Simulation summary

Compound & Symmetry & System & Method & Result \\
\hline
Ta$_3$Nb$_2$MoC$_6$ & P3m1, no. 156 & - & PET-OMat-S (machine-learned potential) & lowest zone-center optical phonon frequency (negative if imaginary) 64.50 cm⁻¹ \\
CoAsS3 & C2/m & - & LDA & lowest zone-center optical phonon frequency (negative if imaginary) 74.49 cm⁻¹ \\
Cs2O & - & sheet & PBEsol & lowest zone-center optical phonon frequency (negative if imaginary) 50.21 cm⁻¹ \\
Mn4BC & P4/mbm & - & PET-OMat-S (machine-learned potential) & lowest zone-center optical phonon frequency (negative if imaginary) 30.63 cm⁻¹ \\
LiRhSe$_2$ & R-3m, no. 166 & - & PBEsol & lowest zone-center optical phonon frequency (negative if imaginary) 144.0 cm⁻¹ \\
In3Al3As5Sb & P3m1 & - & PET-MAD-S 1.6 (machine-learned potential) & lowest zone-center optical phonon frequency (negative if imaginary) 29.50 cm⁻¹ \\
Cs$_4$Rb$_2$SbP & P-6m2, no. 187 & - & r²SCAN & lowest zone-center optical phonon frequency (negative if imaginary) 30.35 cm⁻¹ \\
SrBa$_3$Au$_4$ & P3m1, no. 156 & - & PET-OMAD-S (machine-learned potential) & lowest zone-center optical phonon frequency (negative if imaginary) 13.50 cm⁻¹ \\
VPd$_6$Au$_2$ & C2/m, no. 12 & - & MACE-MPA-0 (machine-learned potential) & lowest zone-center optical phonon frequency (negative if imaginary) 62.16 cm⁻¹ \\
Pt$_2$Cu$_2$Ga & R-3m, no. 166 & - & PET-OMat-S (machine-learned potential) & lowest zone-center optical phonon frequency (negative if imaginary) 44.22 cm⁻¹ \\
TaCu$_3$ & P6$_3$/mmc, no. 194 & - & SG4 & lowest zone-center optical phonon frequency (negative if imaginary) -27.01 cm⁻¹ \\
Pb$_3$Mg$_2$Sn$_3$S$_8$ & Cm, no. 8 & - & PET-OMAD-S (machine-learned potential) & lowest zone-center optical phonon frequency (negative if imaginary) 41.58 cm⁻¹ \\
Ru$_8$Sn & I4/mmm, no. 139 & - & PET-OMat-S (machine-learned potential) & lowest zone-center optical phonon frequency (negative if imaginary) 111.6 cm⁻¹ \\
NaLiNb$_2$Te$_4$ & P-3m1, no. 164 & - & PBEsol & lowest zone-center optical phonon frequency (negative if imaginary) 32.84 cm⁻¹ \\
Cr$_2$Ir$_2$Co$_2$GaSi & P-4m2, no. 115 & - & PBEsol & lowest zone-center optical phonon frequency (negative if imaginary) 90.85 cm⁻¹ \\
NbMoB$_2$ & Amm2, no. 38 & - & PBEsol & lowest zone-center optical phonon frequency (negative if imaginary) 212.9 cm⁻¹ \\
PoPBr & P3m1, no. 156 & - & PET-MAD-S 1.6+D3(BJ) (machine-learned potential) & lowest zone-center optical phonon frequency (negative if imaginary) 83.16 cm⁻¹ \\
Zr6Pb2O & P-3m1 & - & PET-MAD-S 1.6 (machine-learned potential) & lowest zone-center optical phonon frequency (negative if imaginary) 70.78 cm⁻¹ \\
Ba4Sr6CoPd & Pmmm & - & MACE-MPA-0 (machine-learned potential) & lowest zone-center optical phonon frequency (negative if imaginary) 16.88 cm⁻¹ \\
Ti2Al7 & Fmmm & - & PBEsol & lowest zone-center optical phonon frequency (negative if imaginary) 126.7 cm⁻¹ \\
Ca$_3$SO$_6$ & R-3, no. 148 & - & PBEsol & lowest zone-center optical phonon frequency (negative if imaginary) 117.3 cm⁻¹; average high-frequency dielectric constant 3.845; zero-frequency electronic refractive index (directional average) 1.961; optical birefringence (extraordinary minus ordinary) -0.015 \\
Cr$_2$ZnN & P6$_3$/mmc, no. 194 & - & HSE06 & lowest zone-center optical phonon frequency (negative if imaginary) 84.45 cm⁻¹ \\
Ag$_2$SnTe$_3$ & Cmc2$_1$, no. 36 & - & PET-MAD-S 1.6 (machine-learned potential) & lowest zone-center optical phonon frequency (negative if imaginary) 22.51 cm⁻¹ \\
CdScPdNi & F-43m, no. 216 & - & WC & lowest zone-center optical phonon frequency (negative if imaginary) 130.1 cm⁻¹ \\